Calculated properties

rVV10 run on HfSnPtSe6 (space group R3) (remark: doubtful: the gap is so narrow that the bands may be inverted) finished: mh* (harmonic average over directions) = 0.336 m_0
HISS run on Na4GaI5 (space group C2/m), (100) surface, 19.7 Å film finished: calculated electronic band gap = 3.86 eV
HISS run on OsTlCl6 (space group R-3m) finished: calculated maximum gap around the Fermi energy = 2.694 eV, calculated ε(lowest unoccupied) − ε(highest occupied) = 2.694 eV, largest on-site spin moment = 2.037 μ_B
hybrid DFT (HSE06) run on tetragonal In2Ga3As4Sb (space group I-4m2), neutral native As interstitial (As_{i}), 30-atom supercell, referenced to the pure elements (remark: doubtful: it includes the strain energy of another functional's geometry) finished: E_f = 2.58 eV
hybrid DFT (HSE06) run on trigonal CoCu3In6 (space group P3m1) finished: D(E) averaged from about 0.4 eV below to about 0.4 eV above EF = 0.229 states/eV per atom
Stillinger-Weber (force field) run on Zn2CdHg4STe6 (space group Cm) finished: bulk modulus = 49 GPa
DFT-PBEsol run on tetragonal CdHg2S3(100) surface (space group I-4m2), 8.3-Å-thick slab finished: surface energy per unit area = 0.29 J/m^2
DFT (r2SCAN) run on orthorhombic IrNi5Zn6(010) surface (space group Cmmm), 6.1-Å-thick slab finished: surface energy per unit area = 1.82 J/m^2
DFT (r2SCAN) run on monoclinic AlIn3AsSb3 (space group Cm) finished: V/N = 31.9 Å^3/atom
PBEsol+DMFT run on cubic LiSr2RuO6 (space group Fm-3m), neutral Ru on the Li site (Ru_{Li}), supercell size: 40 atoms finished: largest persistent d-electron local moment in the paramagnet = 1.757 μ_B, largest unscreened (instantaneous) d-shell local moment = 2.292 μ_B
MACE-MPA-0 (machine-learned potential) run on orthorhombic HfVO4(100) surface (space group Pmmm), 7.7-Å-thick slab finished: surface energy per unit area = 1.48 J/m^2
AM05 run on Mg4Pd2GaAl (space group P-6m2), Au substituting for Pd (next to 3 Al and 8 Mg), 1 in 8 (remark: doubtful: it includes the strain energy of another functional's geometry) finished: ΔE_sub = 0.31 eV
mBEEF run on hexagonal Ti6Al2P (space group P-62m), neutral Al on the Ti site (Al_{Ti}) (14-fold site), supercell size: 54 atoms finished: D(E) averaged from about 0.4 eV below to about 0.4 eV above EF = 0.831 states/eV per atom
DFT-PBEsol run on Cd4HgO5 (space group C2/m), (100) surface, 4.8 Å film finished: surface energy per unit area = 1.26 J/m^2
DFT (r2SCAN) run on rhombohedral RuPt2Au(11-20) surface (space group R-3m), 6.9-Å-thick slab finished: D(E) averaged from about 0.2 eV below to about 0.2 eV above EF = 1.348 states/eV per atom
DFT (r2SCAN) run on orthorhombic ordered La2S0.5Se2.5 (space group Immm) finished: lattice constant a = 4.360 angstrom, unit-cell edge length b = 8.117 angstrom, c lattice constant = 17.82 angstrom, crystal density = 5.175 g/cc, average nearest-neighbor distance ⟨dNN⟩ = 2.969 angstrom, minimum interatomic distance = 2.944 angstrom
optPBE-vdW run on tetragonal BaCuAs(100) surface (space group I41md), 6.6-Å-thick slab finished: workfunction = 3.42 eV
DFT-PBEsol run on orthorhombic Sn2Ge6Se6TeS (space group Imm2) finished: formation energy per atom = -0.26 eV atom⁻¹
DFT (r2SCAN) run on monoclinic AgSn2As3 (space group Cc), C substituting for As (C_{As}) (site 1 of 3), 1 of 18 replaced finished: ΔE_sub = 2.72 eV
PBE0-1/3 run on monoclinic TeAsI (space group C2/m), P substituting for As (P_{As}), 1 of 12 replaced finished: calculated maximum gap around the Fermi energy = 2.139 eV, calculated ε(lowest unoccupied) − ε(highest occupied) = 2.139 eV
SOGGA run on AgInGeO4 (space group I-4) (remark: doubtful) finished: mh* (harmonic average over directions) = 3.204 m_0
DFT (r2SCAN) run on monoclinic Sc8As4S3 (space group C2/m) finished: D(E) averaged from about 0.4 eV below to about 0.4 eV above EF = 0.420 states/eV per atom
hybrid DFT (HSE06) run on Bi2Ge3O9 (space group P63/m), Si substituting for O (next to 1 Ge), 1 in 18 finished: calculated maximum gap around the Fermi energy = 2.257 eV, calculated ε(lowest unoccupied) − ε(highest occupied) = 2.257 eV
r2SCAN+D3(BJ) run on monoclinic NbWS3Se (space group P21/m) finished: D(E) averaged from about 0.4 eV below to about 0.4 eV above EF = 0.412 states/eV per atom
HISS run on monoclinic FeTa2S6 (space group C2/m) finished: largest on-site spin moment = 2.141 μ_B
PBEsol+SOC run on tetragonal FeRh2Pt(100) surface (space group I-4m2), 3.8-Å-thick slab finished: net magnetic moment μ = 1.04 Bohr magnetons per atom
sX-LDA run on RbAlSbH (space group R3m), (11-20) surface, 4.4 Å film finished: calculated electronic band gap = 1.96 eV
hybrid DFT (HSE06) run on Ga5Al3N8 (space group R3m), Eu substituting for Al (site 2 of 3), 11.1% Eu finished: calculated ε(lowest unoccupied) − ε(highest occupied) = 2.511 eV, net μ_spin per cell = 6 μ_B, largest on-site spin moment = 5.949 μ_B
DFT-PBEsol run on orthorhombic RuIrCo4(010) surface (space group Amm2), 6.5-Å-thick slab finished: net magnetic moment μ = 1.25 Bohr magnetons per atom
TM run on hexagonal Pd5AgSn3 (space group P63/mcm), neutral Sn vacancy (V_{Sn}), 36-atom supercell, referenced to the pure elements (remark: doubtful: it includes the strain energy of another functional's geometry) finished: E_f = 2.37 eV
rev-vdW-DF2 run on orthorhombic Ni5AsTeSe (space group Cmcm) finished: D(E) averaged from about 0.4 eV below to about 0.4 eV above EF = 0.775 states/eV per atom, alloy formation enthalpy from the I4/mmm parent compounds Ni5AsTe2 and Ni5AsSe2 = 0.803 meV atom⁻¹
DFT (r2SCAN) run on tetragonal Au4Cu3(100) surface (space group I4/mmm), 7.3-Å-thick slab finished: surface energy per unit area = 1.24 J/m^2